* Co₂Te (#63): HISS net magnetization 1.3 μ_B/atom
* InCdTiCl₆ (#149): TASK net magnetization 0.1 μ_B/atom
* Sc5Co4Pb (P4/mmm): vdW-DF-cx net magnetization 0.0 μ_B/atom
* C38-type manganese aluminum germanide, (001) biaxial strain, ε = -1.5%: HISS net magnetization 1.1 μ_B/atom; vs measured: unstrained MnAlGe (Cu2Sb type, P4/nmm): saturation moment per atom = 0.567 μB
* ZrCo₇ (#225), in the ZrIr₇ lattice: DFT (r2SCAN) net magnetization 1.4 μ_B/atom
* MnNi₂Pd₂Cu₃ (#99): DFT (r2SCAN) net magnetization 0.6 μ_B/atom
* In2MnZnF6 (Fm-3m), -3% uniaxial strain along [110], other dimensions held: N12 net magnetization 0.5 μ_B/atom
* SrCaCoMoO₆ (#82): DFT (PBEsol) net magnetization 0.3 μ_B/atom
* Fe4IrAl5 (P4/mmm), -1.6% biaxial strain in the (001) plane: DFT (PBEsol) net magnetization 0.3 μ_B/atom
* V₃Cr₃RhGa (#146), in the V₃Mo₃RhGa lattice: DFT (r2SCAN) (remark: doubtful) net magnetization 0.4 μ_B/atom
* Cr₈Co (#139), (001) in-plane biaxial strain of +4.5%, no out-of-plane cell relaxation: DFT (r2SCAN) (remark: doubtful) net magnetization 0.3 μ_B/atom
* bcc cobalt: hybrid DFT (HSE06) net magnetization 2.0 μ_B/atom; vs measured: saturation moment per atom = 1.41 μB (bcc)
* FeTi₂Ga₂ (#127), (001) biaxial strain, ε = -3%: DFT (PBEsol) net magnetization 0.2 μ_B/atom
* RbIrBiO₆ (#149): vdW-DF-C09 net magnetization 0.1 μ_B/atom
* CoTa2O6 (P42/mnm): PBEsol+U net magnetization 0.3 μ_B/atom
* URuGa₅ (#123), strained +2.4% in shear between [110] and [001]: v2-sregTM (remark: not the ground state; doubtful: the run may have ended in a false, metastable or unconverged electronic or spin state) net magnetization 0.3 μ_B/atom
* Y₃Ni₂MnAl₃ (#189), (0001) biaxial strain, ε = -0.75%: DFT (PBEsol) net magnetization 0.3 μ_B/atom
* UCo₂Ge₂ (#139), (001) biaxial strain, ε = +2.4%: WC (remark: doubtful: the cells may be in different spin or electronic states, so their differences needn't come from the stated change) net magnetization 0.3 μ_B/atom
* C6H16CoN10O8 (P-1), +3.6% biaxial strain in the (001) plane, other dimensions held: optPBE-vdW net magnetization 0.1 μ_B/atom
* GaMnRh₂ (#123): r2SCAN+SOC net magnetization 1.1 μ_B/atom
* nickel (#229): DFT (PBEsol) net magnetization 0.5 μ_B/atom; vs measured: Ni (bcc, Im-3m): saturation moment per atom = 0.52 μB (film under 3.5 nm thick on GaAs(001))
* Ta₂Mo₅Co (#47), in the W₂Mo₅Co lattice: DFT (r2SCAN) net magnetization 0.2 μ_B/atom
* Co2Ni2Cu3 (Imm2), at 16 GPa: HISS net magnetization 0.8 μ_B/atom
* Ir₅CoAl₄ (#123), at a pressure of 5 GPa: DFT (PBEsol) net magnetization 0.3 μ_B/atom
* UFe2P2 (P4/nmm), +0.5% biaxial strain in the (001) plane: DFT (PBEsol) net magnetization 0.0 μ_B/atom
* CrSiSe₃ (#148): PBE0 net magnetization 0.6 μ_B/atom
* Ta₄RhFe₃ (#123): DFT (r2SCAN) net magnetization 0.5 μ_B/atom
* TiNb2MoO6 (R3), on the lattice of TiV2MoO6: MS-PBEl net magnetization 0.2 μ_B/atom
* ScTi2Cr3 (P4/mmm): DFT (r2SCAN) (remark: not the ground state) net magnetization 1.1 μ_B/atom
* Li2NiO2 (P-3m1), spins up-up-down: r2SCAN50 net magnetization 0.1 μ_B/atom
* AuMnS₂ (#15): DFT (PBEsol) net magnetization 0.5 μ_B/atom
* Ti₄CoNi₈Al₃ (#123), at a pressure of 8 GPa: HSEsol net magnetization 0.5 μ_B/atom